Calculated properties

Formula; Space group; Case; Method; Remark; Result
RuOF4 adsorbed on Ru(0001) precovered with 7.9 NH per nm²; -; 1.02 nm² cell; rev-vdW-DF2; "this method missed its lab check on clean surfaces; the layer rearranges into a higher form than its reference, and a lower one may exist"; "chemisorption or physisorption energy (negative if bound) -4.30 eV; adsorption energy penalty vs. the clean surface (positive = weaker binding) 0.31 eV"
α-Al2O3(1-102) hydroxylated to 4.1 terminal OH and 4.1 bridging OH per nm²; -; etch step *Al + *OH + HCl(g) + H2O(g) → *Al-Cl + H2O(g) + H2O(g) (HCl turning OH into H2O, with H2O as the proton's relay), 1.22 nm² supercell; r2SCAN+rVV10; "not checked against measurements; a better way to the gas may need less; no saddle was found; the barrier from the intact adsorbed state is unknown; the path is probably at a poor site"; overall reaction barrier, taken as the greatest climb from any state to a later one on the energy profile including desorption 2.32 eV
partially F-substituted Ge(100)-(2×1) with one OH and one H per dimer and all OH on the same side of the row, 2.3 OH nm⁻² exchanged for F; -; reaction OH(surface) + HF(g) → F(surface) + H2O(g), surface unit cell of 1.28 nm²; HSE06//r2SCAN+rVV10; r2SCAN+rVV10 missed its lab check on metals; "average reaction energy from zero to this coverage -0.29 eV; coverage-averaged reaction energy, 1.6 nm⁻² → this coverage -0.28 eV"
alpha-quartz germanium dioxide; -; nitrogen–nitrogen complex (N_O–N_O), charge -1, spin 1/2, about C1 symmetry, nucleus: Ge with 3 O at 1.74 to 1.77 Å and 1 N at 1.81 Å, 1.81 Å from the atom with the most spin; HSE06; this charge is never the stable one; "C_Q(⁷³Ge) 31.0 MHz; quadrupole asymmetry parameter 0.71; net unpaired spin inside the atomic Voronoi polyhedron -0.003 electrons; integrated s spin density inside the atomic PAW sphere -0.007 electrons; PAW-sphere p spin population of the atom -0.009 electrons; d contribution to the site's PAW-sphere spin magnetisation 0.007 electrons"
NbI5(ads) → NbI4(ads) + I(ads) on NbSi2(10-12) (Si termination, Si precoverage 13.7 nm⁻²); -; 1.53 nm² surface supercell; harmonic transition-state theory on optB88-vdW//rev-vdW-DF2; "the same calculation in rev-vdW-DF2 missed its lab check on clean surfaces' barriers; the surface itself rearranges; the layer has a lower arrangement that the search missed; the barrier may be too high, as the path starts above the reactants' lowest state; no saddle was found on the path; may be too fast, as any rise to the separated fragments isn't counted"; "decadic logarithm of the forward rate coefficient in s⁻¹ at 200 °C 10.7; decadic logarithm of the forward rate coefficient in s⁻¹ at 300 °C 11.3; decadic logarithm of the forward rate coefficient in s⁻¹ at 400 °C 11.8"
extra Ge atom in porous organosilicate dielectric (SiCOH) with 2 CH3 : 3 Si; -; q = 0, average of the lowest-energy sites of the cells; PBEsol on r2SCAN geometries; "not checked against measurements; the glass is a bond-switching model"; "E_sol vs. bulk Ge 1.76 eV; solution energy with a gas-phase Ge atom as reference -2.39 eV"
O vacancy with added S near the amorphous HfO2/amorphous SiO2 interface; -; distance from interface 1 into the amorphous HfO2: 0.3 Å; HSE06; one site in one model; "spin-only total magnetic moment of the supercell, charge state +3 1 Bohr magnetons; d(S–O), shortest bond of the S atom, q = +3 1.515 Å; IAO charge on the sulfur atom (q = +3) 0.62 e; largest Hirshfeld atomic magnetic moment, on S, in charge state +3 0.47 Bohr magnetons"
tungsten mononitride; Pm-3m, #221; bismuth atom occupying a nitrogen lattice site, chemical-potential range limited by precipitation of the pure elements or by vacancies forming spontaneously, without other compounds as competing phases; RPBE on r2SCAN geometries; not checked against measurements; "dissolution energy of Bi from bulk Bi (W-rich) 8.44 eV; dissolution energy of Bi from bulk Bi (N-rich) 8.91 eV"